DFT (r2SCAN) predicts that cubic perovskite caesium magnesium fluoride has an enthalpy of formation of -3.46 eV per atom. DFT (PBE) predicts that the Cl–Si(O)–CH2–Si–Br dimer under +1% strain has an energy cost of strain and steric crowding of 1.56 eV per dimer and an E_ion of 5.29 eV. DD-r²SCANH predicts that monoclinic lithium metatitanate has an excess of the smallest direct bandgap over the fundamental bandgap at the DD-r2SCANH level of 0.20 eV. Measurements on UN2 (Fm-3m) find a density of 11.73 g/cm³ (cubic, theoretical (full) density). r²SCAN+rVV10 gives UN2 (space group Fm-3m) a volumetric mass density of 12.20 g/cm^3 and an atomisation energy per atom of 6.82 eV per atom. r²SCAN+U predicts that Cr3Ag8O13 (space group P-4) has an enthalpy of formation of -0.94 eV per atom. hybrid DFT (HSE06) gives Ca2O2Cl2 (space group C2/m) a calculated band gap of 4.93 eV. r²SCAN+rVV10 gives NbCuK2Se4 (space group Fddd) a calculated minimum vertical gap between the valence and conduction bands of 2.03 eV. DFT (PBEsol) predicts that GaP grown cation-first on GaAs that is strained by −1% has a magnitude of the barrier strain of 3.04 %.